{"compound": "ordered In0.5Al0.5S", "space_group": "#46", "system": "(010) slab, film 13.5 angstroms in thickness", "method": "HSE06", "electron affinity χ [eV]": 3.5}